Task: estimate the rev-vdW-DF2 result for SiClI adsorbed on Si-terminated NiSi2(111) (remark: this method missed its lab check; some starts fell apart, so it may be short-lived).
Answer: formation energy (against HCl(g), SiH4(g), HI(g) and H2(g)) -2.05 eV

Q: What does optB88-vdW//rev-vdW-DF2 give for CHOH adsorbed on the Si-terminated (10-11) surface of hexagonal MoSi2 (remark: the same calculation in rev-vdW-DF2 missed its lab check)?
A: The formation energy (against CH4(g), H2O(g) and H2(g)) is 1.32 eV.

Task: estimate the HISS result for F on O's site in amorphous InGaZnO4 of low density (4.75 g/cm³) (at an O site originally bonded to Ga at 1.84 Å, Ga at 2.02 Å, In at 2.25 Å, Zn at 2.35 Å, Fermi level at the conduction band minimum, against ½F2 and ½O2) (remark: a learned potential made the glass; not checked against measurements; one site in one model).
Answer: formation energy (charge +1) -0.36 eV

Task: estimate the optB88-vdW//rev-vdW-DF2 result for surface-bound SiH3SiH2SiH2 on PtSi (011) in the b < a < c axis setting, Si-terminated (remark: the same calculation in rev-vdW-DF2 missed its lab check).
Answer: formation energy (against SiH4(g) and H2(g)) -1.08 eV

Q: What does r2SCAN+rVV10//rev-vdW-DF2 give for incoming H atom adsorbed on Mo(110) with 5.3 C per nm² already on the surface (1.12 nm² cell) (remark: the same calculation in rev-vdW-DF2 missed its lab check on clean surfaces; the surface itself rearranges; the layer rearranges into a lower form than its reference)?
A: The formation energy (against H2(g)) is -0.96 eV and the change in adsorption energy from the clean surface (positive if weaker) is -0.15 eV.

Task: estimate the r2SCAN+rVV10//rev-vdW-DF2 result for O adatom on Ru(0001) precovered with 2.0 CH2CHCHCH2 per nm² (1.02 nm² cell) (remark: the same calculation in rev-vdW-DF2 missed its lab check on clean surfaces).
Answer: formation energy (against H2O(g) and H2(g)) -0.65 eV and change in adsorption energy from the clean surface (positive if weaker) 0.07 eV

Task: estimate the rev-vdW-DF2 result for Ti(NH2)F3 on N/Ti-terminated TiN(100) (remark: this method missed its lab check).
Answer: formation energy (against Ti(s), HF(g), NH3(g) and H2(g)) -8.00 eV

Q: What does r2SCAN+rVV10//rev-vdW-DF2 give for Hf(NH3)Cl4 on Hf/N-terminated HfN(100) (remark: the same calculation in rev-vdW-DF2 missed its lab check; the program warned about an electronic state)?
A: The formation energy (against Hf(s), HCl(g), NH3(g) and H2(g)) is -12.13 eV.

Task: estimate the optB88-vdW//rev-vdW-DF2 result for CHC on the Si-terminated (110) surface of Mo5Si3 (remark: the same calculation in rev-vdW-DF2 missed its lab check).
Answer: formation energy (against CH4(g) and H2(g)) 2.77 eV

Task: estimate the HISS result for V_O near the a-Al2O3/a-In3GaZn2O8 interface (2.1 Å into the amorphous Al2O3 from interface 2, at a site bonded to 2 Al, Fermi level at the VBM of amorphous In3GaZn2O8, against O2 molecules) (remark: one site in one model; not checked against measurements).
Answer: formation energy (charge +1) 3.13 eV and formation energy (charge 0) 6.19 eV

Q: What does optB88-vdW//rev-vdW-DF2 give for Ta(HF)(NH)F on N-terminated ε-TaN(10-11) (remark: the same calculation in rev-vdW-DF2 missed its lab check)?
A: The formation energy (against Ta(s), HF(g), NH3(g) and H2(g)) is -3.96 eV.

Task: estimate the RPBE//rev-vdW-DF2 result for CH3O adsorbed on Si-terminated C54-TiSi2(111) (remark: the same calculation in rev-vdW-DF2 missed its lab check).
Answer: formation energy (against CH4(g), H2O(g) and H2(g)) 0.86 eV

Q: What does hybrid DFT (HSE06) give for V_O near the a-Al2O3/a-InGaZn4O7 interface (6.4 Å into the amorphous InGaZn4O7 from interface 1, at a site bonded to 1 Ga + 1 In + 2 Zn, Fermi level at the VBM of amorphous InGaZn4O7, against O2 molecules) (remark: one site in one model; not converged with the cell's size; a lower structure may be missing; not checked against measurements)?
A: The formation energy (charge +2) is -1.14 eV.

Q: What does optB88-vdW//rev-vdW-DF2 give for Al(C2H5)F on the Al-terminated (100) surface of RuAl (remark: the same calculation in rev-vdW-DF2 missed its lab check)?
A: The formation energy (against Al(s), CH4(g), HF(g) and H2(g)) is -1.16 eV.

Task: estimate the HSE06 (relaxed in HSE06) result for fluorine incorporated in place of oxygen in an amorphous In-Ga-O network (In-to-Ga ratio of 1 to 5) (at an O site originally bonded to Ga at 1.91 Å, Ga at 2.06 Å, Ga at 2.07 Å, In at 2.33 Å, Fermi level at the conduction band minimum, against ½F2 and ½O2) (remark: a learned potential made the glass; not checked against measurements; one site in one model).
Answer: formation energy (charge +1) -0.59 eV and formation energy (charge -1) 0.66 eV

Q: What does DFT (r2SCAN) give for O vacancy near the amorphous SiO2/amorphous InGaZnO4 interface (model 2) (3.2 Å into the amorphous InGaZnO4 from interface 1, at a site bonded to 2 Ga + 1 Zn, Fermi level at the VBM of amorphous InGaZnO4, against O2 molecules) (remark: one site in one model; a nearby site is lower; a lower state of another sort isn't counted; not converged with the cell's size; a lower structure may be missing; not checked against measurements)?
A: The formation energy (charge +2) is 1.51 eV.

Task: estimate the r2SCAN+rVV10//rev-vdW-DF2 result for CH3N(CH2)CHCHN(CH3)CH3/δ-Ni2Si(100) (Ni-terminated, axes b < a < c) (remark: the same calculation in rev-vdW-DF2 missed its lab check).
Answer: formation energy (against CH4(g), NH3(g) and H2(g)) 5.45 eV

Q: What does r2SCAN+rVV10//rev-vdW-DF2 give for Al(CH3CH(CH2)CH3)F adsorbed on Al-terminated Al3Ta(110) (remark: the same calculation in rev-vdW-DF2 missed its lab check)?
A: The formation energy (against Al(s), CH4(g), HF(g) and H2(g)) is 0.20 eV.

Q: What does DFT (r2SCAN) give for interstitial F in amorphous In-Ga oxide (In:Ga = 1:1) (at a site where it rests at charge -1 as a fluoride ion, with F bonded to In at 2.17 Å, In at 2.24 Å, In at 2.33 Å, Fermi level at the conduction band minimum, against ½F2) (remark: a learned potential made the glass; not checked against measurements; one site in one model)?
A: The formation energy (charge -1) is -2.87 eV.

Q: What does DFT (r2SCAN) give for substitutional N at the O site in a-InGaZnO with In:Ga:Zn = 3:2:1 (at an O site originally bonded to Ga at 1.87 Å, Zn at 2.04 Å, Zn at 2.09 Å, In at 2.10 Å, Fermi level at the conduction band minimum, against ½N2 and ½O2) (remark: a learned potential made the glass; not checked against measurements, and a related check on crystals missed; one site in one model)?
A: The formation energy (charge -1) is 4.17 eV.

Q: What does optB88-vdW//rev-vdW-DF2 give for CH2NH2 on Al/Ir-terminated IrAl(110) (remark: the same calculation in rev-vdW-DF2 missed its lab check)?
A: The formation energy (against CH4(g), NH3(g) and H2(g)) is 0.35 eV.

Q: What does optB88-vdW//rev-vdW-DF2 give for atomic H adsorbed on Ru/Si-terminated CsCl-type RuSi(110) (remark: the same calculation in rev-vdW-DF2 missed its lab check)?
A: The formation energy (against H2(g)) is -0.19 eV.

Q: What does r2SCAN+rVV10//rev-vdW-DF2 give for atomic H adsorbed on Mo/N-terminated β-Mo2N(001) (remark: the same calculation in rev-vdW-DF2 missed its lab check)?
A: The formation energy (against H2(g)) is -0.49 eV.

Q: What does RPBE//rev-vdW-DF2 give for Co(acac) adsorbed on Al/Co-terminated CoAl(110) (acac: acetylacetonate) (remark: the same calculation in rev-vdW-DF2 missed its lab check; the program warned about an electronic state)?
A: The formation energy (against Co(s), CH4(g), H2O(g) and H2(g)) is 6.57 eV.

Q: What does HSE06 (relaxed in HSE06) give for nitrogen incorporated in place of oxygen in an amorphous In-Ga-O network (In-to-Ga ratio of 2 to 1) (at an O site originally bonded to Ga at 1.92 Å, Ga at 1.93 Å, In at 2.12 Å, In at 2.17 Å, Fermi level at the conduction band minimum, against ½N2 and ½O2) (remark: a learned potential made the glass; not checked against measurements, and a related check on crystals missed; one site in one model)?
A: The formation energy (charge +1) is 5.85 eV and the formation energy (charge -1) is 3.89 eV.

Q: What does HSE06 (relaxed in HSE06) give for a molecule of N2 occupying an interstice in an amorphous oxide of In and Zn in the atomic ratio 1:3 (mean over sites beside voids, Fermi level at the conduction band minimum, against N2 gas) (remark: a learned potential made the glass; not checked against measurements; without dispersion)?
A: The formation energy (charge 0) is 1.97 eV.

Q: What does optB88-vdW//rev-vdW-DF2 give for adsorbed SiHOCH(CH2N(CH3)2)(CH3) on the (111) surface of copper (remark: the same calculation in rev-vdW-DF2 missed its lab check)?
A: The formation energy (against CH4(g), NH3(g), H2O(g), SiH4(g) and H2(g)) is 2.72 eV.

Q: What does rev-vdW-DF2 give for CH3N(C)CH2CNCH on Ni(111) (remark: this method missed its lab check)?
A: The formation energy (against CH4(g), NH3(g) and H2(g)) is 6.40 eV.

Q: What does HSE06 (relaxed in HSE06) give for interstitial O in amorphous In-Ga-Zn-O with an In:Ga:Zn atomic ratio of 2:1:1 (at a site where it rests at charge 0 as a peroxide ion, with O bonded to Ga at 2.05 Å, In at 2.49 Å, In at 2.60 Å, and O bonded to In at 2.15 Å, In at 2.21 Å, Fermi level at the conduction band minimum, against ½O2) (remark: a learned potential made the glass; not checked against measurements, and a related check on crystals missed; one site in one model; includes a lasting rearrangement of the glass)?
A: The formation energy (charge 0) is 0.79 eV.

Q: What does r2SCAN+rVV10//rev-vdW-DF2 give for CH3N(CH2)CHCN(CH3)CH3 on Co(0001) (remark: the same calculation in rev-vdW-DF2 missed its lab check)?
A: The formation energy (against CH4(g), NH3(g) and H2(g)) is 6.33 eV.

Q: What does rev-vdW-DF2 give for SiHI on Co/Si-terminated CoSi(100) (remark: this method missed its lab check; a bond is so stretched that an adsorbate may be little more than its pieces)?
A: The formation energy (against SiH4(g), HI(g) and H2(g)) is -2.26 eV.

Task: estimate the r2SCAN+rVV10//rev-vdW-DF2 result for CH3C(O)2CHC(CH3)O on Ir(111) (remark: the same calculation in rev-vdW-DF2 missed its lab check).
Answer: formation energy (against CH4(g), H2O(g) and H2(g)) 5.11 eV